compound	space group	method	formation energy from the elements [eV/atom]
NbCaO2N	Cc	r2SCAN+rVV10	-2.59